Calculated properties

| compound | space group | case | method | result |
|---|---|---|---|---|
| Ge3Si5 | Pmm2 | +3% biaxial strain in the (001) plane | PBEsol | length of lattice vector a 4.028 angstrom; b 8.052 angstrom; c-axis length 5.383 angstrom; volumetric mass density 3.408 g/cm^3; mean nearest-neighbour distance 2.408 angstrom; shortest Ge–neighbor distance in the first coordination shell 2.428 angstrom |
| Ba2ZrTiO6 | P4mm, No. 99 | - | PBE | length of lattice vector a 5.810 angstrom; c-axis length 4.249 angstrom; volumetric mass density 5.902 g/cm^3; mean nearest-neighbour distance 2.159 angstrom; shortest O–neighbor distance in the first coordination shell 1.804 angstrom; longest O bond length in the first coordination shell 2.151 angstrom |